DFT results

When monoclinic BaMnGaF7 in C2/c is calculated with DFT (r2SCAN), the maximum local magnetic moment is 4.20 μ_B, the Js is 0.00 T and the energy of the lowest non-ferromagnetic order relative to the ferromagnetic state is -11 meV per magnetic atom.
When monoclinic MnSn2I6 in C2/m is calculated with r²SCAN+U+rVV10 (remark: the magnetic order is undecided), the maximum local magnetic moment is 4.63 μ_B, the Js is 0.00 T and the energy of the lowest non-ferromagnetic order relative to the ferromagnetic state is 0.0 meV per magnetic atom.